Simulation summary

Formula  Space group  Case  Method  E<sub>form</sub> [eV atom⁻¹]
NbZnN  P3m1  without spin polarization  DFT-r2SCAN  -0.75